Within r2SCAN, MgB₇ (110) (Imma) (outermost layer half a plane of Mg, subsurface 2 B, from the bulk band edges) is found to have a CBM depth below vacuum of 3.5 eV.
Within r2SCAN, Cu₃VTe₃S (022̄1) (R3m) (outermost layer V, subsurface TeS, from the bulk band edges) is found to have a CBM depth below vacuum of 3.6 eV.
wurtzite GaP (112̄0) (outermost layer GaP, subsurface GaP, from the bulk band edges) was studied in r2SCAN, where its CBM depth below vacuum equals 3.6 eV. In experiments on GaP (F-43m), the electron affinity is 3.75 eV.
Ba₃Sb₄ (130) (Fdd2) (outermost layer half a plane of Sb, subsurface half a plane of Sb, 2.5 Ba (out of 3 Ba) and Sb, from the bulk band edges) was studied in r²SCAN+rVV10, where its CBM depth below vacuum equals 2.9 eV.
The (20-1) surface of Ba2Ca(BO3)2 (C2/m) (ending in BO over Ba, from the bulk band edges) was studied in r2SCAN, where its CBM depth below vacuum equals 0.6 eV.
The (001) surface of TbMoO4F (P21/c) (ending in O over F (out of OF), O (out of OF) and Mo, from the bulk band edges) was studied in HSE06 (remark: 4f levels left out), where its CBM depth below vacuum equals 4.6 eV.
Zn(BF₄)₂ (100) (C2/c) (outermost layer F, subsurface F and BF, from the bulk band edges) was studied in HSE06, where its CBM depth below vacuum equals 2.8 eV.
Within HSE06, NaAg₃O₂ (011) (Ibam) (outermost layer half a plane of Na, subsurface O, from the bulk band edges) is found to have a CBM depth below vacuum of 2.6 eV.
monoclinic AgO (001) (outermost layer O, subsurface 2 Ag, from the bulk band edges) was studied in r2SCAN, where its CBM depth below vacuum equals 5.7 eV.
Within HSE06, Sr(OH)₂ (001) (Pnma) (outermost layer OH, subsurface H, O and Sr, from the bulk band edges) is found to have a CBM depth below vacuum of 1.1 eV.
Within HSE06, Ca₂(O₂)F₂ (111̄) (C2/m) (outermost layer F, subsurface O, from the bulk band edges) is found to have a CBM depth below vacuum of 0.5 eV.
Within HSE06, Mn(PO₄)F (100) (P1̄) (outermost layer half a plane of Mn, subsurface F, from the bulk band edges) is found to have a CBM depth below vacuum of 7.0 eV.
MnTi₂O₄ (001) (I4₁/a) (outermost layer half a plane of Mn, subsurface 2 O, from the bulk band edges) was studied in HSE06, where its CBM depth below vacuum equals 3.0 eV.
La₆Ti₃S₁₄ (101̄0) (P3) (outermost layer S, subsurface S, La, TiS and S, from the bulk band edges) was studied in r2SCAN, where its CBM depth below vacuum equals 3.9 eV.
high-temperature hexagonal BaAl₂O₄ (101̄0) (outermost layer Al₂O, subsurface 2 O, from the bulk band edges) was studied in HSE06, where its CBM depth below vacuum equals 2.1 eV.
Within HSE06, CaLaCuSe₂S (130) (Cmcm) (outermost layer Cu, subsurface CaS, from the bulk band edges) is found to have a CBM depth below vacuum of 2.9 eV.